DFT results

CsK2CrF6 (Fm-3m); r²SCAN; magnetic moment 0.3 μB/atom